DFT results

Q: What does r²SCAN give for Al4La3Ge2 (C2/m)?
A: The real part of the dielectric constant at a wavelength of 633 nm is -0.65 and the absorptive part ε2 of the complex permittivity for 633 nm light is 17.

Q: What does r²SCAN give for HfTiCoIr (F-43m)?
A: The real part of the dielectric constant at a wavelength of 633 nm is 9.3 and the absorptive part ε2 of the complex permittivity for 633 nm light is 14.